{"formula": "Ag2ZnSiSe4", "sg": "I-4", "case": "Zn on Si's site", "xc": "r2SCAN with HSE06 band edges", "remark": "further charges may be stable", "transition level above valence band (-1/-2) [eV]": 1.09, "transition level below conduction band (-1/-2) [eV]": 0.88}
{"formula": "hafnium disulphide (HfS₂)", "sg": "Fd3̄m", "case": "S vacancy defect (Vac_S)", "xc": "r2SCAN with HSE06 band edges", "remark": "further charges may be stable", "transition level above valence band (+2/+1) [eV]": 1.42, "transition level below conduction band (+2/+1) [eV]": 0.02, "transition level above valence band (+1/0) [eV]": 1.43, "transition level below conduction band (+1/0) [eV]": 0.00}
{"formula": "alpha-calcium fluoride", "case": "F vacancy defect complexed with a Ca vacancy defect (Vac_F–Vac_Ca)", "xc": "PBE0", "remark": "the host may rearrange around v_Ca–v_F(+1)", "transition level above valence band (+1/0) [eV]": 1.64}
{"formula": "Zn₃BeS₄", "sg": "I4̄2m", "case": "native S interstitial (Sᵢ)", "xc": "r2SCAN with HSE06 band edges", "transition level above valence band (+2/+1) [eV]": 0.19, "transition level below conduction band (+2/+1) [eV]": 3.81, "transition level above valence band (+1/0) [eV]": 0.69, "transition level below conduction band (+1/0) [eV]": 3.31, "transition level above valence band (0/-2) [eV]": 3.45, "transition level below conduction band (0/-2) [eV]": 0.55}
{"formula": "gallium(III) arsenide (GaAs)", "case": "O on the As site complexed with Cu on the Ga site (O_As–Cu_Ga)", "xc": "HSE06", "transition level above valence band (0/-1) [eV]": 0.19, "transition level below conduction band (0/-1) [eV]": 1.15}
{"formula": "HZO (HfZrO₄)", "sg": "Pc", "case": "Ta on the Hf site complexed with F on the O site (Ta_Hf–F_O), an ordered alloy", "xc": "r2SCAN", "remark": "F_O–Ta_Hf(-6) may not be converged; some electrons of F_O–Ta_Hf(-6) may be the host's own", "transition level above valence band (-2/-6) [eV]": 4.62}
{"formula": "DyPtSb", "sg": "F-43m", "case": "Sn on Sb's site", "xc": "r2SCAN with HSE06 band edges", "remark": "4f levels left out", "transition level above valence band (0/-1) [eV]": 0.01, "transition level below conduction band (0/-1) [eV]": 0.76}
{"formula": "2H-tungsten diselenide", "sg": "P6₃/mmc", "case": "Se vacancy defect complexed with P on the Se site (Vac_Se–P_Se)", "xc": "r2SCAN", "remark": "at or just beyond a band edge in HSE06", "transition level above valence band (+1/0) [eV]": -0.17}
{"formula": "AgHg₂AlS₄", "sg": "I4̄2m", "case": "Sr on the Ag site (Sr_Ag)", "xc": "r2SCAN with HSE06 band edges", "transition level above valence band (+1/0) [eV]": 1.56, "transition level below conduction band (+1/0) [eV]": 0.01}
{"formula": "K₂SrP₄O₁₂", "sg": "I4̄", "case": "H interstitial (Hᵢ)", "xc": "r2SCAN with HSE06 band edges", "transition level above valence band (+1/-1) [eV]": 4.31, "transition level below conduction band (+1/-1) [eV]": 3.33}
{"formula": "MgHgCd₂S₄", "sg": "I4̄2m", "case": "F on the S site (F_S)", "xc": "r2SCAN+rVV10 with HSE06 band edges", "transition level above valence band (+1/-1) [eV]": 1.72, "transition level below conduction band (+1/-1) [eV]": 0.50}
{"formula": "α-PbO2-type magnesium fluoride", "case": "native F interstitial (Fᵢ)", "xc": "HSE06", "transition level above valence band (+1/0) [eV]": 1.00, "transition level below conduction band (+1/0) [eV]": 8.67, "transition level above valence band (0/-1) [eV]": 2.94, "transition level below conduction band (0/-1) [eV]": 6.72}